Calculated properties

r2SCAN+rVV10 predicts that MgNi4S5 (P63/mmc) has a density of 4.77 g/cm³, an energy above competing phases of 39 meV/atom and a cohesive energy of 4.39 eV/atom.